## reaction Ru(C6H6)* → Ru* + C6H6* on Al-terminated RuAl(100)
r2SCAN+rVV10//rev-vdW-DF2 results
remark: this method puts whole depositions too far uphill
reaction energy for separately adsorbed reactants and products: 1.58 eV

## Si(100)-(2×1), with one Cl on each dimer atom, reaction GeH4 → GeH3* + H* (opening one of the surface's Si-Si bonds), 1.18 nm² cell
r2SCAN+rVV10 results
remark: not checked against measurements
adsorbed-product state energy with respect to the isolated reactants: 0.41 eV